1. CoO(100) at zero adsorbate coverage, top Co atom (originally bonded to 5 O) carrying 2 Cl and 1 CO (the surface has 2 H on its O atoms), A = 1.42 nm² per surface cell: r2SCAN+rVV10 (remark: a state may be metastable; another spin state is close in energy; its electronic state is in doubt) Bader charge of the Co atom 0.93 e, Q_Bader(ligands, total) -1.69 e, outward displacement of the Co atom 2.07 Å, shortest Co–surface bond length 2.06 Å, no. of Co-surface bonds left 1
2. HfO2 [P42/nmc], Co on Hf's site: r²SCAN (remark: this charge state isn't settled) QTAIM charge of the Co atom with the defect in the +7 charge state 1.74 e, QTAIM charge of the Co atom with the defect in the +6 charge state 1.80 e, QTAIM charge of the Co atom with the defect in the +4 charge state 1.73 e, QTAIM charge of the Co atom with the defect in the -1 charge state 1.69 e, QTAIM charge of the Co atom with the defect in the -2 charge state 1.38 e, QTAIM charge of the Co atom with the defect in the -4 charge state 0.44 e
3. MgSe₄Zn₃ [P-43m, #215], Co interstitial (Coᵢ), alloy with ordered site occupancies: r²SCAN QTAIM charge of the Co atom with the defect in the +2 charge state 0.75 e, QTAIM charge of the Co atom with the defect in the +1 charge state 0.50 e, QTAIM charge of the Co atom with the defect in the 0 charge state 0.23 e